Relaxed structures from a DFT study of an interstitial O2 molecule in amorphous Ga-Zn oxide (Ga:Zn = 1:1)

They can include metastable forms and reference structures, such as a clean host or a free molecule. Learned potentials proposed many of the starting structures, and made any amorphous part.

A periodic cell (Ga36O92Zn36, charge -2), relaxed in HSE06:
164
Lattice="12.5286 0 0 0 12.5286 0 0 0 12.5286" pbc="T T T"
Ga 11.925 6.197 0.018
Zn 9.137 4.4 0.2
O 2.377 2.532 0.284
O 8.648 10.056 0.26
O 1.483 8.575 0.368
O 4.269 0.458 0.496
O 7.289 1.008 0.467
Ga 2.868 7.306 0.526
Zn 10.276 10.967 0.537
Ga 11.876 3.027 0.558
O 3.4 5.346 0.616
O 4.335 8.468 0.8
O 0.149 4.766 0.994
O 5.663 3.803 1.139
O 12.084 10.47 1.068
O 10.168 3.144 1.255
O 11.449 7.453 1.261
Ga 6.878 6.403 1.477
Zn 9.231 1.358 1.563
Ga 0.176 8.814 1.614
Zn 12.367 12.37 1.694
Zn 6.371 2.172 1.778
O 8.4 5.344 1.816
O 7.901 7.858 1.805
Ga 7.752 9.684 1.772
O 12.486 1.905 1.869
Zn 9.707 7.111 2.067
O 10.127 12.268 2.11
Ga 4.309 4.639 2.166
Ga 4.335 9.636 2.193
O 6.059 10.284 2.204
Zn 1.825 2.279 2.332
O 2.109 6.885 2.281
Ga 1.258 5.284 2.433
O 3.208 11.005 2.409
Zn 4.166 0.152 2.479
O 5.432 6.228 2.589
O 2.58 4.07 2.795
O 5.994 0.681 3.016
O 7.986 2.514 3.007
O 8.578 10.183 3.338
O 3.113 1.409 3.447
Zn 11.21 2.722 3.381
Ga 8.578 4.251 3.374
O 0.682 9.053 3.403
O 0.578 12.224 3.462
O 5.094 3.739 3.705
Zn 1.789 10.81 3.721
O 4.027 8.679 3.796
Zn 6.578 11.307 3.77
Ga 9.702 11.757 3.84
O 10.298 4.314 3.874
O 10.302 7.517 3.854
Ga 5.387 7.449 3.966
Zn 2.114 7.8 3.996
O 0.479 5.389 4.115
Ga 7.081 1.491 4.387
O 10.593 1.006 4.456
O 0.371 2.524 4.471
Zn 8.732 8.552 4.479
Zn 11.578 8.947 4.494
Ga 3.952 2.524 4.592
O 8.043 12.392 4.649
Ga 12.435 0.749 4.749
O 7.61 5.191 4.663
Zn 11.151 5.914 4.696
O 6.798 8.283 4.653
O 10.741 10.628 4.864
Ga 5.843 4.809 4.989
Ga 1.178 4.008 5.166
O 4.723 6.276 5.22
O 5.39 1.675 5.467
Zn 4.281 9.8 5.547
O 2.537 10.585 5.492
O 5.633 11.162 5.461
O 2.9 3.582 5.628
O 7.878 2.374 5.882
O 2.244 7.579 5.917
O 11.943 7.899 6.149
Zn 9.605 1.534 6.151
Zn 8.538 5.816 6.341
O 0.117 0.044 6.434
Zn 4.716 0.034 6.384
O 8.923 7.824 6.364
Zn 7.565 11.676 6.508
O 5.66 4.046 6.601
O 10.47 5.564 6.554
Zn 6.865 8.154 6.59
Ga 3.785 6.966 6.693
Zn 10.96 11.115 6.7
O 2.936 0.497 6.842
Ga 1.702 11.545 6.807
O 0.796 4.481 6.908
Ga 6.42 2.377 7.036
O 4.754 8.512 7.011
O 10.917 2.6 7.08
Ga 0.97 8.317 7.065
O 9.408 12.319 7.133
Ga 11.53 4.29 7.344
Ga 10.504 7.86 7.313
O 0.52 10.118 7.312
Zn 2.777 4.055 7.525
O 6.951 6.346 7.479
O 7.175 9.917 7.505
O 6.404 0.527 7.601
Zn 12.066 1.324 7.863
O 10.307 9.703 7.928
O 3.851 5.674 7.982
Ga 5.686 5.084 8.161
O 3.806 2.598 8.418
Ga 2.534 1.234 8.522
Zn 5.458 9.382 8.607
Ga 8.641 9.802 8.626
O 1.368 7.708 8.714
O 1.016 2.217 8.763
O 6.386 3.252 8.788
O 1.878 11.839 8.767
O 4.891 11.221 8.947
O 10.893 7.286 9.009
Zn 9.617 0.176 9.087
Zn 0.027 10.884 9.07
O 11.57 0.051 9.232
O 11.694 4.424 9.204
Ga 6.477 12.209 9.248
O 8.951 5.271 9.254
Zn 7.729 6.763 9.353
Zn 8.269 3.551 9.512
O 8.704 1.734 9.597
O 8.087 11.348 9.638
Ga 4.985 2.378 9.802
O 6.023 5.719 9.889
Ga 10.603 5.735 9.931
O 8.24 8.53 9.879
Ga 3.33 11.528 9.859
Ga 0.512 3.477 10.014
Zn 1.938 6.401 9.997
Zn 12.364 8.202 9.974
O 3.285 0.867 10.34
O 2.002 4.441 10.441
O 5.511 8.609 10.358
O 5.993 0.955 10.509
O 12.347 9.938 10.65
Ga 5.117 6.932 10.917
O 0.181 6.564 10.991
Zn 12.133 0.563 11.059
O 4.651 3.578 11.144
O 3.329 7.022 11.206
Zn 7.619 9.863 11.184
O 2.989 10.573 11.302
Zn 8.261 1.633 11.42
O 12.274 2.551 11.38
O 7.765 3.651 11.582
O 6.065 10.912 11.731
O 10.397 12.388 11.696
O 10.368 5.542 11.779
Zn 4.579 9.648 11.757
Ga 2.993 4.017 11.94
Ga 6.124 4.36 11.939
Zn 1.137 10.366 11.986
Ga 2.67 0.842 12.145
Ga 5.877 0.088 12.244
O 10.021 1.155 12.242
O 6.223 6.199 12.317
O 1.057 12.473 12.291

A periodic cell (Ga36O90Zn36), relaxed in r2SCAN:
162
Lattice="12.5286 0 0 0 12.5286 0 0 0 12.5286" pbc="T T T"
Zn 9.095 4.419 0.093
O 8.612 10.224 0.197
O 2.35 2.527 0.265
O 1.505 8.623 0.322
O 4.325 0.521 0.51
O 7.366 1.02 0.477
Ga 2.853 7.309 0.474
Ga 11.831 3.06 0.556
O 3.373 5.372 0.572
O 10.009 2.857 0.779
O 4.331 8.466 0.782
Zn 10.291 10.669 0.779
O 0.042 4.779 1.017
O 5.641 3.847 1.078
O 12.113 10.498 1.088
O 11.435 7.521 1.205
Ga 6.875 6.419 1.422
Zn 9.089 1.377 1.631
Ga 0.236 8.796 1.612
O 8.4 5.34 1.742
O 7.916 7.883 1.666
Ga 7.724 9.704 1.711
Zn 12.374 12.427 1.673
Zn 6.288 2.228 1.759
O 12.443 1.959 1.89
Zn 9.703 7.127 2.025
O 10.142 12.335 1.963
Ga 4.301 4.679 2.135
O 2.018 6.914 2.232
Ga 4.305 9.641 2.169
O 6.05 10.299 2.196
Zn 1.823 2.306 2.286
Ga 1.216 5.285 2.43
O 3.182 11.021 2.392
Zn 4.119 0.166 2.479
O 5.443 6.255 2.563
O 2.574 4.093 2.76
O 5.962 0.717 2.96
O 7.968 2.518 2.966
O 8.785 10.123 3.15
Ga 8.56 4.271 3.32
O 3.078 1.433 3.433
Zn 11.257 2.677 3.441
O 0.694 9.065 3.405
O 0.564 12.23 3.447
O 10.334 4.294 3.626
O 5.118 3.746 3.659
Zn 1.775 10.813 3.73
Zn 6.456 11.357 3.734
Ga 9.712 11.748 3.748
O 10.315 7.481 3.818
O 4.024 8.692 3.783
Ga 5.422 7.489 3.94
Zn 2.123 7.789 3.973
O 0.468 5.356 4.13
Ga 7.057 1.482 4.35
O 10.582 0.964 4.419
Zn 8.781 8.568 4.432
O 0.362 2.486 4.548
Zn 11.58 8.926 4.475
O 8.01 12.334 4.539
Ga 3.948 2.557 4.554
O 7.646 5.208 4.636
Zn 11.131 5.864 4.629
O 6.842 8.36 4.596
Ga 12.439 0.705 4.785
O 10.745 10.63 4.817
Ga 5.87 4.823 4.953
Ga 1.184 3.993 5.188
O 4.768 6.301 5.191
O 5.36 1.666 5.441
Zn 4.245 9.816 5.537
O 2.502 10.594 5.507
O 5.594 11.2 5.455
O 2.934 3.647 5.597
O 7.857 2.347 5.836
O 2.247 7.551 5.885
Zn 9.589 1.543 6.083
O 11.938 7.893 6.134
Zn 4.631 0.054 6.369
O 10.462 5.449 6.44
Zn 8.563 5.833 6.359
O 8.954 7.864 6.351
Zn 7.492 11.676 6.446
Zn 6.887 8.186 6.543
O 0.035 12.524 6.487
O 5.672 4.054 6.573
Zn 10.892 11.168 6.63
Ga 3.806 6.969 6.659
O 2.853 0.5 6.843
Ga 1.658 11.508 6.868
Ga 6.393 2.369 7.004
O 0.809 4.365 6.965
Ga 0.981 8.282 7.048
O 4.768 8.528 6.967
O 10.881 2.534 7.102
O 9.334 12.349 7.092
Ga 11.51 4.236 7.319
Ga 10.521 7.957 7.316
O 6.947 6.379 7.433
O 0.519 10.071 7.354
Zn 2.814 4.089 7.504
O 7.172 9.946 7.484
O 6.378 0.527 7.598
Zn 11.967 1.246 7.935
O 3.867 5.697 7.975
O 10.338 9.798 7.951
Ga 5.703 5.093 8.13
O 3.756 2.603 8.391
Ga 2.484 1.242 8.528
Zn 5.445 9.375 8.565
Ga 8.637 9.862 8.612
O 1.397 7.679 8.698
O 6.395 3.209 8.774
O 1.802 11.861 8.824
O 4.85 11.209 8.922
Zn 9.488 0.27 8.992
O 0.884 2.015 9.013
O 10.93 7.319 8.981
Zn 12.299 10.757 9.031
O 8.933 5.309 9.143
O 11.646 4.431 9.175
Ga 6.422 12.182 9.236
Zn 7.72 6.808 9.299
O 11.422 12.509 9.371
Zn 8.274 3.587 9.476
O 8.077 11.403 9.632
O 9.017 1.873 9.839
Ga 4.946 2.347 9.786
O 8.273 8.553 9.848
Ga 3.292 11.522 9.841
O 6.03 5.728 9.859
Ga 10.565 5.768 9.877
Zn 1.985 6.356 9.931
Ga 0.455 3.53 10.021
Zn 12.44 8.165 9.994
O 3.362 0.885 10.324
O 5.548 8.659 10.339
O 2.003 4.416 10.386
O 6.082 0.979 10.527
O 12.293 9.899 10.682
Zn 12.468 0.704 10.807
Ga 5.115 6.973 10.862
O 0.239 6.523 10.99
O 4.609 3.58 11.098
O 3.327 7.071 11.146
Zn 7.571 9.821 11.143
Zn 8.048 1.735 11.392
O 12.206 2.575 11.381
O 3.001 10.664 11.362
O 7.684 3.714 11.492
O 10.327 5.601 11.728
Zn 4.554 9.648 11.747
O 6.06 10.901 11.731
Ga 2.969 4.017 11.915
Ga 6.058 4.431 11.857
Zn 1.131 10.382 11.931
Ga 2.726 0.841 12.133
O 1.056 12.515 12.238
Ga 5.916 0.067 12.269
O 6.183 6.251 12.276
Ga 11.894 6.227 12.515
